A Ga atom (bonded to 4 O; 3.06 Å from the defect) at interstitial H (charge -1; as H on metal; nearest metals Zn at 1.7 Å, Ga at 1.7 Å, Zn at 2.8 Å, Zn at 2.9 Å and Ga at 3.1 Å) in amorphous indium gallium zinc oxide with an atomic ratio of In:Ga:Zn = 5:1:3 was studied in HSE06 on r2SCAN geometries (remark: such values missed their lab check; a learned potential made the glass; usually not the lowest form at this charge; includes a lasting rearrangement of the glass), where its nuclear quadrupole coupling constant C_Q of ⁷¹Ga equals -10.5 MHz.